First-principles data

a free-standing (001) film of 2 cation layers cut from polar orthorhombic (Pca21) Hf0.5Zr0.5O2, polar axis c, Hf and Zr in alternate planes, 1×2 cell, with 1 × (O²⁻ added on the positive face and O²⁻ taken off on the negative face) per 53 Å² cell, faces named by its polarization as cut by r²SCAN+rVV10 (remark: not checked against measurements; the film left that phase as it relaxed, and what it became depends on the search) => excess stress per surface in the direction of the 5.04 Å cell edge (positive values tensile) -0.57 N/m, surface excess stress per side of the slab, at right angles to the 5.04 Å cell axis (negative if compressive) 0.81 N/m, abs. excess shear stress (per face, along the 5.04 Å cell axis) 0.00 N/m